We ran DFT (PBEsol) on SnSi2C3 (P3m1) and found that its calculated bandgap is 0.47 eV.

We ran DFT (PBE) on Cd2ZnS3 (#119) and found that its calculated bandgap is 1.23 eV.

As measured, PbSe (phase not stated) at ambient pressure has a band gap of 0.26 eV (300 K, thermal band gap). We ran HSE06@PBE on PbSe (#63) (external pressure of 1 GPa) (remark: doubtful: the k-points may have missed a band edge, or a crossing of bands) and found that its calculated bandgap is 1.08 eV.

We ran GW (G0W0@PBEsol) on AlB3As4 (#215) (-4.5% (001) biaxial strain) and found that its calculated bandgap is 0.69 eV.